Compound, Space group, Functional, Result
V₇O₈, Amm2, r²SCAN+U, ρ 5.17 g/cc; signed distance to the hull of all other phases (positive above) 17 meV per atom
Sr₂H₃(NH₂), Imm2, r2SCAN meta-GGA, ρ 2.18 g/cc; signed distance to the hull of all other phases (positive above) 106 meV per atom; energy of cohesion 3.06 eV atom⁻¹
BaMn2Si2, I4/mmm, r2SCAN meta-GGA, ρ 4.86 g/cc; energy of cohesion 3.96 eV atom⁻¹; density of states at the Fermi energy 0.199 per eV per atom
MoSCl₃, C2/c, r²SCAN+D4, ρ 3.24 g/cc; signed distance to the hull of all other phases (positive above) -9 meV per atom